First-principles data

compound; space group; system; functional; remark; result
amorphous In-Ga-Zn-O (In:Ga:Zn = 1:4:1); -; "O atom (bonded to 1 In and 2 Ga; 3.93 Å from the defect) at an O vacancy holding one H (charge -1; as H on metal; the missing O was bonded to 1 In and 2 Ga; nearest metals In at 1.8 Å, Ga at 1.8 Å, Ga at 2.4 Å, Ga at 3.2 Å and Ga at 3.3 Å)"; DFT-r2SCAN; "not checked against measurements; a learned potential made the glass; metals trap two of the electrons, and in HSE06 such forms are almost never as stable as charge +1; without the cell's charged background, about 0.2 eV higher per unit of positive charge; with the core hole its sign may differ"; "initial-state contribution to the O 1s binding energy shift from the average over O atoms in the defect-free film -0.32 eV; initial-state chemical shift of the O 1s XPS binding energy from the same atom's defect-free value -0.13 eV"
HfO2 (polar orthorhombic Pca2₁) doped with Sr on 3.12% of the cation sublattice and charge-balanced by vacancies on 1.56% of O sites; -; (001)-oriented film at +2% epitaxial strain, biaxial, one Hf31SrO63 special quasirandom structure, uniform switching in which polar layers become spacers and vice versa; r²SCAN+rVV10; not checked against measurements; "ΔE between final and initial polarization states, E_final − E_initial, with dopants kept on their original sites 13.4 meV per formula unit; switched charge density along c divided by two (Ps) 42.2 μC/cm2"
the aqueous oxidation of the Ge-Ge bond of GeH(GeH3)2-GeH3 (a cluster model of germanium) by peracetic acid; -; 3 further explicit waters, etchant at 1 mol/L, one-step oxidation; ωB97M-V/C-PCM//B3LYP-D4; "this method missed its lab check; the change with temperature is unreliable; B3LYP-D4 and ωB97M-V disagree, so the saddle may be misplaced; probably too high, as this functional overestimates saddles with a long O-O bond; ωB97M-V's barriers for Ge and SiGe are far above those from measured etch rates"; log10 of the pseudo-first-order Eyring rate constant per bond in s⁻¹ at 80 °C and 1 mol/L etchant -12.6
2H-MoTe2 (space group P63/mmc) with Sb replacing 2.08% of the Te atoms (5.4×10²⁰ cm⁻³); -; bulk layered material, ordered neutral dopants, lattice constants fixed at pristine r2SCAN+rVV10 values, SOC neglected; TASK on r²SCAN+rVV10 geometries; the same calculation in HSE06 missed its lab check; "BM shift (undoped host, RBA, same hole density p) 0.100 eV; optical m* (undoped host, RBA, same hole density p) 1.13 mₑ; rigid-band unscreened plasma energy of the pristine host at equal hole density 0.813 eV"
cubic PtAl2; No. 225; random substitution of platinum by aluminum, defect-to-lattice-site ratio 5.8:100, corresponding to 17% of the platinum positions; DFT-PBEsol; -; "d_min(Pt–Pt) 4.14 Å; shortest Pt–Al distance 2.48 Å; d_min(Al–Al) 2.59 Å"
gas-phase dissociative ionization e⁻ + AsMe2(OSiMe3) → AsMe2⁺ + OSiMe3 + 2 e⁻; -; -; PBE0-D3(BJ)//ωB97X-D3(BJ); not checked against measurements; thermodynamic threshold energy at 0 K 11.46 eV
reaction Mo((CH3)3CN)2(N(CH3)2)2* → Mo((CH3)3CN)(N(CH3)2)2* + (CH3)3CN* on Si-terminated tetragonal MoSi2(112) precovered with 19.4 Mo per nm²; -; 1.65 nm² surface supercell; harmonic transition-state theory on r²SCAN+rVV10//rev-vdW-DF2; "the same calculation in rev-vdW-DF2 missed its lab check on clean surfaces' barriers; only an estimate, as no saddle converged; may be too fast, as any rise to the separated fragments isn't counted"; reactive sticking coefficient at 300 °C (log10) 0.0
near-interface N_O plus H in an a-Al2O3/a-In3GaZn2O8 stack; -; 0.1 angstroms inside the In3GaZn2O8 (amorphous) from interface 1; HISS; "one site in one model; the passivant doesn't stay bonded at the defect; includes a wider rearrangement of the stack; an unsure charge correction; its depth differs with its charge; the same calculation in HSE06 missed its lab check"; ε(+6/+5) − E_VBM, a-In3GaZn2O8 1.38 eV
fluorinated ZnO(10-10) (wurtzite) with F at 11.9 per nm²; -; "surface O atom (bonded to 2 Zn, and to Hf of the adsorbate; 1.7 Å below the adsorbate-free surface's top heavy atom) beside intact adsorbed HfCl4, adsorption density 0.75 nm⁻²"; r²SCAN ΔSCF on r²SCAN+rVV10 geometries; "its lab check passed, but had no case like this; the surface is metastable, as it has a lower form; at best metastable, as a reacted form is lower; a bond of the surface opens"; "O 1s core ionization energy (relative to the vacuum level of the surface with no adsorbate, calibrated using one experimental peak) 537.43 eV; O 1s chemical shift referenced to the substrate's own O 1s line 0.26 eV; initial-state component of the O 1s binding energy shift with respect to the substrate line 0.08 eV; O 1s final-state shift vs. the substrate line 0.18 eV"
AlN; -; Be–B complex (Be_Al–B_Al), charge 0, spin 1/2, about C1 symmetry, nucleus: N with 1 B at 1.60 Å and 2 Al at 1.95 to 1.96 Å, with the most spin; DFT-HSE06; -; "isotropic part of the nitrogen-14 hyperfine tensor 27.5 MHz; dipolar hyperfine coupling T of ¹⁴N (A∥ = A_iso + 2T) 37.1 MHz; ¹⁴N nuclear quadrupole coupling constant 4.95 MHz; asymmetry parameter η 0.44; spin density integrated over the atom's Voronoi cell 0.795 electrons; s-orbital spin population in the atom's PAW sphere 0.020 electrons"
amorphous In-Ga-Zn oxide (In:Ga:Zn = 1:2:1); -; "Zn atom (bonded to 4 O; 2.80 Å from the defect) at an O vacancy (charge +2; the missing O was bonded to 1 In and 2 Ga; nearest metals In at 2.4 Å, Ga at 2.4 Å, Zn at 2.7 Å, Zn at 2.8 Å and Zn at 3.0 Å)"; LAK on r²SCAN geometries; "such values missed their lab check; a learned potential made the glass"; ⁶⁷Zn NMR quadrupolar coupling parameter C_Q -15.5 MHz
V_Ga near the interface of pseudomorphic Al0.5Ga0.5N on GaN(0001); -; Ga-polar (0001) GaN/Al0.5Ga0.5N interface 1, 1.0 Å deep in GaN, 4 N neighbours, EF = E_VBM(GaN), referenced to α-Ga; DFT-r2SCAN; "one site in one model; the defect moves or rebonds away from this site; includes a wider rearrangement of the stack; not checked against measurements"; E^f (q = +3) 7.21 eV